Task: estimate the r2SCAN meta-GGA result for intermetallic CrMnPt14 in No. 123.
Answer: minimum chromium–platinum bond distance d_min 2.74 Å, minimum manganese–platinum bond distance d_min 2.74 Å and minimum Pt–Pt interatomic distance 2.74 Å

Q: What does r²SCAN+U+rVV10 shifted to the HSE06 gap give for MnZrF6 (manganese zirconium fluoride) in No. 12?
A: The index of refraction along b at a wavelength of 589 nm is 1.49, the principal refractive index at 589 nm (axis inclined 39° to c) is 1.54 and the refractive index for 589 nm light polarised at an angle of 51° to the a-axis is 1.57.

Q: What does r2SCAN meta-GGA give for ZrCo4Ga3 in R-3m?
A: The D(EF) is 0.27 per eV per atom.

Task: estimate the r2SCAN meta-GGA result for Li2Mn2As2H in No. 139.
Answer: magnetic moment per atom 0.0 μ_B/atom

Task: estimate the r2SCAN meta-GGA result for Sr2CaMg2 in P4/mbm.
Answer: plasma frequency 3.90 eV, vF,rms 4.86 ×10⁵ m/s, ρ0λ product 16.7 ×10⁻¹⁶ Ω m², lowest plasma frequency ωp 3.73 eV, maximum plasma frequency 4.22 eV and product of bulk resistivity and mean free path (ρ0λ) along the optimal axis 14.8 ×10⁻¹⁶ Ω m²

Q: What does r2SCAN meta-GGA give for BiMg2O2(PO4) in No. 62?
A: The B/G ratio is 1.91, the speed of longitudinal sound waves is 5.68 km s⁻¹, the S-wave velocity VS is 3.15 km s⁻¹, the average sound velocity is 3.51 km s⁻¹, the Debye temp. is 453 K and the κL,min is 1.3 W/(m·K).

Task: estimate the r2SCAN meta-GGA result for PtAs in P-3m1.
Answer: Bader partial charge averaged over Pt sites -0.34 e and Bader partial charge averaged over As sites 0.34 e

Task: estimate the r2SCAN meta-GGA result for Ti3Ta2Al3 in Immm.
Answer: cell volume per atom 17 Å^3/atom

Q: What does r2SCAN meta-GGA give for intermetallic Mg5Ag3 in No. 139?
A: The N_4d(EF) of Ag in states/(eV·Ag atom) is 0.020.

Q: What does r2SCAN meta-GGA give for intermetallic LaMg2Ga2 in No. 123?
A: The width of the energy range where the principal components of Re ε differ in sign is 0.00 eV and the avg. Im ε_inter for λ from 800 to 2500 nm is 32.

Q: What does r2SCAN meta-GGA give for Ca3Gd4O9 (calcium gadolinium oxide) in No. 146?
A: The hole eff. mass (ab plane) is 8.5 m₀ and the c-axis hole effective mass is 6.7 m₀.

Task: estimate the r2SCAN meta-GGA result for NaLi3Np2Se6 in C2/m.
Answer: electron effective mass in a direction tilted 17 degrees from the perpendicular to the ab plane 34 m₀ and effective mass of electrons along the crystallographic b axis 41 m₀